MACE-MPA-0 (machine-learned potential) predicts that SnNb2Ti(110) [F-43m, #216] (7.0 Å film) has an E_surf of 1.58 J/m2. PBEsol predicts that the (010) surface of Sc4CN [C2/m] (9.7 Å film) has a workfunction of 3.08 eV. r2SCAN predicts that MgGeNb2O8 [Cm] has a lattice constant a of 12.47 angstrom, a cell length b of 3.813 angstrom and a lattice constant c of 6.592 angstrom. HSE06 gives a substitutional Pb impurity at the Sn site in Sn2Be2PAs3 [C2, #5] (10% Pb) a lattice constant a of 12.46 angstrom, a cell length b of 5.557 angstrom, a lattice constant c of 5.556 angstrom, an average nearest-neighbor distance at the 4-coordinate dopant site of 2.656 angstrom and a ΔV/V (per-atom volumes) of 0.443 %. optB88-vdW predicts that Co3Yb [R-3m, #166] (remark: 4f moments left out) has an electronic DOS in a window of about ±0.4 eV centered on the Fermi energy of 1.307 states/eV per atom, a DOS spin polarization near EF of -61.83 % and a largest atomic spin magnetic moment of 1.546 μB. HSE06 gives a neutral vacancy on the Sr sublattice in WMnSr2O6 [P21/c, #14] (40-atom cell, from the pure elements) (remark: not the ground state; doubtful: it includes the strain energy of another functional's geometry) an energy of formation of 6.56 eV. HSE06 predicts that BiSc5Te4(010) [Immm, #71] (11.7 Å film) (remark: doubtful: it includes the strain energy of another functional's geometry) has an E_surf of 0.25 J/m2. SCAN+rVV10 gives a substitutional W impurity at the Cr site in C11b AlCr2 [I4/mmm, #139] (1 in 18) (remark: doubtful: it includes the strain energy of another functional's geometry) an energy of substitution of 0.30 eV. HSE06 gives a neutral Sb vacancy (8-fold site) in SrZnSb2 [P4/nmm] (32-atom cell, from the pure elements) (remark: doubtful: it includes the strain energy of another functional's geometry) an energy of formation of 1.25 eV. r2SCAN+rVV10 gives O substituting for N (3-fold site) in NaHf2N3 [P-3m1] (16.7% O) a calculated maximum gap around the Fermi energy of 1.337 eV and a calculated energy of the lowest unoccupied state relative to the highest occupied state of 0.000 eV. r2SCAN predicts that a substitutional C impurity at the N site (site 2 of 3) in In3Sc4N7 [R3, #146] (1 in 14) has a calculated maximum gap around the Fermi energy of 1.850 eV and a calculated energy of the lowest unoccupied state relative to the highest occupied state of 0.000 eV. r2SCAN predicts that a neutral vacancy on the Ca sublattice (11-fold site) in PtCa2Ge2 [C2/m, #12] (30-atom cell) has an electronic DOS in a window of about ±0.4 eV centered on the Fermi energy of 0.441 states/eV per atom.